DFT results

ordered In0.25Al0.75As [P-43m, No. 215], yttrium substituting for indium, an ordered alloy; DD-RSH-CAM; nearest-neighbor Y-As distance (charge state 0): 2.70 angstrom; off-centre displacement of the Y atom at charge 0: 0.02 angstrom